## the aqueous equilibrium [TaO(OH)3(H2O)2] + C6H9NO6 ⇌ [Ta(C6H6NO6)(OH)2(H2O)] + 3 H2O, ligand, in any protonation state: nitrilotriacetate
ωB97M-V/C-PCM//B3LYP-D4 with no outer waters results
remark: not checked against measurements, and ωB97M-V/SMD's mean absolute error on binding constants is 9.3 log units
decadic logarithm of Keq at 25 °C: 20.7

## InAl7N8 (Cm), Pt on Al's site, an ordered alloy, on the 2a site with 4 N neighbours at a mean 1.91 Å
r2SCAN results
remark: this charge state isn't settled
Bader charge of the Pt atom in charge state -1: 0.33 e

## amorphous InGaZnO_x (In/Ga/Zn molar ratio 1/3/2), In atom (neighbours O at 2.07, 2.14, 2.14 and 2.21 Å; H at 1.84 Å; nearest metal Ga at 2.98 Å; 1.84 Å from the defect) at interstitial H (charge -1; as H on metal; nearest metals In at 1.8 Å, In at 2.3 Å, Ga at 2.4 Å, Ga at 2.7 Å and Ga at 3.1 Å)
LAK on r²SCAN geometries results
remark: such values missed their lab check, which had only other elements; a learned potential made the glass; usually not the lowest form at this charge; includes a lasting rearrangement of the glass
nuclear quadrupole interaction constant C_Q(¹¹⁵In): 181 MHz
EFG asymmetry parameter η: 0.70

## C (carbon) (Fd-3m, cubic), Al–B defect pair (Al_C–B_C), charge -1, C3v symmetry, atom: the defect's B, with 3 C and 1 Al as neighbours
r2SCAN results
largest eigenvalue of the on-site force-constant matrix (all other atoms held fixed): 43.7 eV/Å²
on-site force constant along the intermediate principal axis (all other atoms fixed): 43.5 eV/Å²
self-force constant along the softest principal axis with the rest of the lattice frozen: 38.9 eV/Å²

## bilayer of MoSiGeN4 (N-Ge-N-Mo-N-Si-N from the bottom) on WSi2N4 sliding from AbBcBbA BaAcAaB to AbBcBbA CbBaBbC stacking, atomic planes listed from the bottom, A/B/C for anions, layers strained to share one in-plane unit cell
LDA results
remark: not checked against measurements
in-plane lattice parameter a: 2.905 Å
Δ(V_vac,top − V_vac,bottom): -100.5 mV
switchable 2D polarization (half the absolute change in out-of-plane dipole moment per unit area): 0.445 pC/m
sliding barrier (out of AbBcBbA BaAcAaB stacking): 39.46 meV per unit cell
sliding barrier per area (out of AbBcBbA BaAcAaB stacking): 5.400 meV/Å²
sliding barrier (out of AbBcBbA CbBaBbC stacking): 0.35 meV per unit cell

## orthorhombic YF3 (Pnma), C on Y's site
r²SCAN with HSE06 band edges results
remark: this method missed its lab check
upper limit of the stable charge-state range: 1 e
minimum stable charge state: -5 e

## Ru2Al3 (I4/mmm), Ir on Al's site, the lowest of the inequivalent sites
PBEsol on r²SCAN geometries results
remark: not checked against measurements
heat of solution of iridium (references: bulk Ir and bulk Al): 1.96 eV

## bare Cu(111), C atom (bonded to O and Co, and to Cu of the surface; one of 4 alike) of intact adsorbed Co2(CO)8, coverage 1.14 per nm²
r²SCAN+rVV10 results
remark: at best metastable, as a reacted form is lower
r(C-O): 1.17 Å
r(C-Co): 1.95 Å
adsorbate–surface C–Cu bond length: 1.99 Å
Δz above the uppermost heavy atom of the adsorbate-free surface: 2.0 Å